Simulation summary

At the RPBE//rev-vdW-DF2 level, CH2CCHC adsorbed on Ru(0001) precovered with 9.8 O per nm² (1.02 nm² cell) (remark: the same calculation in rev-vdW-DF2 missed its lab check on clean surfaces; the layer rearranges into a higher form than its reference, and a lower one may exist) shows a formation energy referenced to gas-phase CH4 and H2 of 6.68 eV and an adsorption energy difference from the bare surface (positive if weaker) of 1.84 eV. According to r2SCAN with HSE06 band edges, a H-for-O substitution (H_O) in monoclinic hafnium oxide (P21/c, No. 14) (Wyckoff 4e, first shell of 3 Hf + 1 O, mean neighbour distance 2.19 Å, at the chemical-potential limit most favourable to the defect (H: -0.71 eV, O: -5.59 eV, zero = pure element)) (remark: not checked against measurements) has a formation energy at the VBM for charge state +1 of -3.65 eV, a formation energy at the VBM for charge state -1 of 6.79 eV and an energy of defect formation with the Fermi level at the gap centre of -0.81 eV. According to hybrid DFT (HSE06), the F–Sn complex (F_i–Sn_Ga) in IGZO (P2/m, No. 10) (cation-ordered cell, minimum-energy defect configuration for every charge state) (remark: the supercell may bias an open shell's anisotropy; not checked against measurements) has a ΔE_form at ε_vol = -1.5% (hydrostatic), q = +1, E_F at VBM of 314 meV, a ΔE_form at ε_vol = +1.5% (hydrostatic), q = +1, E_F at VBM of -308 meV, a strain-induced shift in formation energy under -2% in-plane biaxial strain on (001), q = +1, E_F = E_VBM of 336 meV, a strain-induced shift in formation energy under +2% in-plane biaxial strain on (001), q = +1, E_F = E_VBM of -270 meV, a change in defect formation energy at -1% strain under uniaxial stress along [100], charge state +1, Fermi level at the VBM of 57 meV and a change in defect formation energy at +1% strain under uniaxial stress along [100], charge state +1, Fermi level at the VBM of -54 meV. At the DFT (r2SCAN) level, interstitial Ag near the interface of amorphous HfO2 on amorphous In3GaZn2O8 (0.5 Å into the amorphous In3GaZn2O8 from interface 2, bonded to 4 O at charge +3, bonded to 3 O + 1 Zn at charge +1) (remark: one site in one model; includes a wider rearrangement of the stack; the same calculation in HSE06 missed its lab check) shows an effective correlation energy U_eff at charge state +2 of 0.22 eV. At the r2SCAN+rVV10 level, SiH2Cl2 adsorbate on 4H-SiC(0001) with a complete Si–OH termination layer (associative (non-dissociative) adsorption at 1.02 nm⁻²) (remark: an idealized termination) shows a slab deformation energy of 0.01 eV, an adsorbate distortion energy of 0.00 eV, an adsorbate-surface interaction energy relative to the deformed fragments of -0.34 eV, a dispersion component of the adsorption energy from the nonlocal correlation functional of -0.23 eV, a ΔE_ZPE on adsorption of 0.01 eV and a highest-frequency harmonic mode of the adsorbate of 2291 cm⁻¹. According to HSE06-D3(BJ)//r2SCAN+rVV10, the reaction O-H* + AlMe3 → O-AlMe2* + CH4 (AlMe3 = trimethylaluminium) on a-SiO2 (4.1 OH/nm²) (cell footprint 1.45 nm²) (remark: not checked against measurements; one patch of a glass that a learned potential made; the slab has a lower form) has a reaction energy to the adsorbed products, relative to the separated reactants of -2.68 eV, an energy of the separated products relative to the separated reactants of -2.44 eV and a gaseous product desorption energy of 0.24 eV. At the DD-PBE0 on HSE06 geometries level, the vacancy–F complex (Va_Zn–F_O) in zinc oxide (charge 0, spin 1/2, about C1 symmetry, nucleus: O with 3 Zn at 2.00 to 2.01 Å, with the most spin) shows an isotropic hyperfine parameter a for ¹⁷O of -52.1 MHz, an anisotropic ¹⁷O hyperfine coupling constant b (A∥ = a + 2b) of -123 MHz, a ¹⁷O quadrupole coupling constant of -12.8 MHz and a ∫(ρ↑ − ρ↓) dV over the atom's Voronoi cell of 0.835 electrons. According to transition-state theory on r2SCAN+rVV10, tetrakis(dimethylamido)hafnium adsorbed on a full inhibitor layer of 3-hexyne (bound by hexyne → C6H9* + ½ H2; 2.7 per nm²), less one molecule per cell, on clean (111) facet of Cu (cell footprint 1.48 nm²) (remark: not checked against measurements; with estimated vibrations) has an activation energy for molecular desorption from the Arrhenius equation at 250 °C of 0.81 eV, a log10 of the desorption prefactor of the molecularly adsorbed species in s⁻¹ at 250 °C of 19.1, a log10(k_des/s⁻¹) for molecular desorption at 150 °C of 9.4, a log10(k_des/s⁻¹) for molecular desorption at 250 °C of 11.3 and a log10(k_des/s⁻¹) for molecular desorption at 350 °C of 12.5. At the r2SCAN+rVV10 level, the ligand transfer F* + AlCl(CH3)2 → Cl* + AlF(CH3)2, which hands Cl to a top Al atom (originally bonded to 2 O and 2 F) on amorphous-phase Al2O3, θ(F) = 7.2 nm⁻² (simulation cell with a 1.11 nm² cross-section parallel to the surface) (remark: one patch of a glass that a learned potential made; the surface is metastable, as it has a lower form) shows a q_Bader(F, reacting atom) at the TS of -0.93 e and a q_Bader(Cl, reacting atom) at the TS of -0.82 e. According to ωB97M-V//ωB97X-D3(BJ), gaseous GaEt2 (name: diethylgallium) (remark: not checked against measurements) has a vertical ionization energy of 6.78 eV, an adiabatic IP of 5.76 eV, an EA (vertical) of 0.65 eV, an adiabatic electron affinity (EA_a) of 1.06 eV and a vertical detachment energy of the anion of 1.31 eV. At the ωB97M-V//ωB97X-D3(BJ) level, gaseous NbCl2 (name: niobium dichloride) (remark: not checked against measurements; a ground state's spin is unsure) shows an adiabatic electron affinity (EA_a) of 1.46 eV and a vertical detachment energy of the anion of 1.49 eV. At the r2SCAN+rVV10 level, tetragonal (P42/nmc) ZrO2 with Y on 12.5% of the cation sites and Nb on 12.5% of the cation sites (stress-free, one quasi-random Zr24Y4Nb4O64 cell) (remark: this method missed its lab check) shows a relative energy (polar Pca2_1 phase = 0) of -23.3 meV per formula unit. At the ωB97X-D3(BJ) level, gaseous AsFCl⁺ (singlet, cation of: chlorofluoroarsenic) shows a zero-point energy correction of 0.099 eV. According to r2SCAN on HSE06 geometries, the vacancy–P complex (Va_Si–P_Si) in zincblende SiGe (an ordered alloy, charge 0, spin 1/2, about C1 symmetry, nucleus: Si with 4 Ge at 2.40 to 2.41 Å, 2.41 Å from the atom with the most spin) (remark: the ground state is unsure) has a ∫(ρ↑ − ρ↓) dV over the atom's Voronoi cell of 0.045 electrons. According to r2SCAN+rVV10, tetragonal (P42/nmc) HfO2 with Sc on 6.25% of the cation sites and Ta on 6.25% of the cation sites (stress-free, one quasi-random Hf28Sc2Ta2O64 cell) has a cell volume per cation of 32.92 Å³. According to PBE0-D3(BJ), the gas-phase reaction BCl2(OiPr) → BCl2(OH) + propene (remark: not checked against measurements) has a ΔH‡ (298 K), one step of 221.4 kJ/mol and a Δ‡S (one step, 298 K, 1 bar) of 11 J/(mol K). According to scalar-relativistic r2SCAN, an isolated Li⁰–Ar⁰ atom pair (lowest state found, positive when the dipole vector (− to +) points toward Ar) has a dipole moment μ at an interatomic distance of 0.25 Å of 2.45 D, a dipole moment μ at an interatomic distance of 0.3 Å of 2.04 D, a dipole moment μ at an interatomic distance of 0.35 Å of 1.63 D, a dipole moment μ at an interatomic distance of 0.4 Å of 1.37 D, a dipole moment μ at an interatomic distance of 0.45 Å of 1.32 D and a dipole moment μ at an interatomic distance of 0.5 Å of 1.47 D. According to DFT (PBEsol), B3-type GaN with Sc at 29.2% cation-site occupancy (σ = 0, single SQS configuration, Ga34Sc14N48) has a lattice constant a of 4.600 angstrom. At the LC-ωPBE-D3(BJ)/SMD//B3LYP-D4 level, the reaction GeH2F-GeH3 + HF2⁻ (Ge-Ge cleavage, aqueous, Ge cluster model) (plus 3 explicit H2O, etchant conc. 1 M, proceeding associatively) (remark: this method missed its lab check; no saddle was found, so a constrained structure stands in for it) shows a Gibbs free energy of the first transition state (Ge-F bond formation) relative to the separated reactants at 25 °C of 34.0 kJ/mol. According to r2SCAN+rVV10, the etch reaction LaCl3(s) + 3 CH4(g) → La(CH3)3(g) + 3 HCl(g) of LaCl3 (bulk) (P63/m) has an overall reaction energy per atom removed of 11.92 eV. At the ωB97M-V//r2SCAN+rVV10 level, BuNH2 adsorbed on hydroxylated monoclinic ZrO2(-111), with 4.5 bridging OH per nm² (associative (non-dissociative) adsorption at 0.75 nm⁻²) (remark: not checked against measurements; a bond of the surface opens) shows an E_ads (negative for stable adsorption) of -1.60 eV. At the B3LYP-D4/C-PCM level, the fourth transition state in the aqueous cleavage of the Si-N bond of Si(NH2)3-NHSiH3 (a cluster model of silicon nitride) by HF (3 further explicit waters, etchant at 1 mol/L, associative path; at this point: Si-N breaks) shows a Si-N bond distance (bond to the leaving group) of 2.562 angstrom and an imaginary frequency magnitude of 88 cm⁻¹. At the DFT (r2SCAN) level, the Σ3 (111)[1-10] symmetric tilt grain boundary in rock-salt ZrN (remark: not checked against measurements) shows a reversible work of separation into plain, relaxed crystal faces of 5.57 J/m² and a work of separation of the perfect crystal along the grain boundary planes of 5.63 J/m². At the optB88-vdW//rev-vdW-DF2 level, an adlayer of EtCp on Ni/Si-terminated NiSi(010) (axes b < a < c) (1.16 nm² of surface per periodic cell) (remark: not checked against measurements) shows an integral formation energy per adsorbate at 0.9 nm⁻², CH4(g)/H2(g) references of 5.23 eV, an integral formation energy per adsorbate at 1.7 nm⁻², CH4(g)/H2(g) references of 5.37 eV, an integral formation energy per adsorbate at 2.6 nm⁻², CH4(g)/H2(g) references of 5.42 eV, an integral formation energy per adsorbate at 3.5 nm⁻², CH4(g)/H2(g) references of 5.80 eV and an integral formation energy per adsorbate at 4.3 nm⁻², CH4(g)/H2(g) references of 6.32 eV. At the r2SCAN+rVV10 level, polar orthorhombic (Pca21) Hf0.5Zr0.5O2 with Bi on 12.5% of the cation sites and compensating vacancies on 3.12% of the O sites (stress-free, one quasi-random Hf14Zr14Bi4O62 cell, uniform polarization reversal with the polar and spacer layers swapping roles) shows an average volume per cation in the transition-state structure of 34.69 Å³ and a calculated VBM–CBM gap (at the transition state) of 3.0 eV. At the r2SCAN-D4//ωB97X-D3(BJ) level, dissociative ionization of gaseous GeH2(C2H4) by electron impact to give GeH2 + C2H4⁺ + 2 e⁻ (remark: not checked against measurements) shows a thermodynamic energy threshold E_thr at 0 K of 11.17 eV. At the PBEsol ΔSCF on r2SCAN+rVV10 geometries level, an N atom (in C6H18HfN3; bonded to 2 C and Hf) of the adsorbed product of the step Hf(NMe2)4 → Hf(NMe2)3* + NMe2* on clean TiN(100) (areal coverage of 0.86 per square nanometer) (remark: its lab check passed, but had no case like this; the program warned about the relaxation's electronic state; the product may have lower forms; the hole is probably overscreened in this small cell) shows a N 1s binding energy (referenced to the Fermi level, calibrated to one measured line) of 399.20 eV and a binding energy offset of the nitrogen 1s photoemission peak from the substrate's own peak of 1.76 eV. According to rev-vdW-DF2, the bond scission of adsorbed Ti(C2H5)F3 that gives TiF3* and C2H5* on the Al-terminated (110) surface of Al3Ti has a Ti-C separation at the saddle point for the dissociating bond of 3.76 angstrom, a modulus of the imaginary harmonic frequency of the transition structure on a rigid slab of 133 cm⁻¹, a net charge on the adsorbate at the saddle point (Bader partitioning) of -2.21 e and a zero-point energy correction to the forward activation energy of -0.06 eV. At the CCSD(T)//ωB97X-D3(BJ) level, dissociative ionization of gaseous AsH(NH2) by electron impact to give AsH + NH2⁺ + 2 e⁻ (remark: not checked against measurements) shows a thermodynamic energy threshold E_thr at 0 K of 13.81 eV. According to rev-vdW-DF2 with spin-orbit coupling, a 5-layer stack of WSe2 in AbA BcB CaC AcA CaC stacking (sites lettered from the bottom, anions in capitals) (remark: not checked against measurements) has a conduction-band minimum (CBM) located 0.56 of the way from Γ to K, measured from the upper-surface vacuum level of -4.142 eV, a fraction of the CBM state localized on layer 1 from the bottom of 28 %, a fraction of the CBM state localized on layer 2 from the bottom of 39 %, a fraction of the CBM state localized on layer 3 from the bottom of 24 %, a fraction of the CBM state localized on layer 4 from the bottom of 7 % and a fraction of the CBM state localized on layer 5 from the bottom of 2 %. According to rev-vdW-DF2, CHCCH on Si-terminated CoSi2(111) (remark: this method missed its lab check) has a formation energy referenced to gas-phase CH4 and H2 of 4.24 eV. At the PBEsol ΔSCF on r2SCAN+rVV10 geometries level, an Al atom (in CH3Al; bonded to C, and to 3 Co of the surface) of reacted AlMe2Cl (split into CH3Al (on Co), CH3 (on Co) and Cl (on Co)) on uncovered (0001) face of cobalt (areal coverage of 1.19 per square nanometer) (remark: not checked against measurements; other products may be lower) shows an Al 2p3/2 binding energy plus the adsorbate-free surface's work function, minus the 2p3/2 binding energy of Al bonded to 2 C and Cl in gaseous AlMe2Cl of -2.73 eV.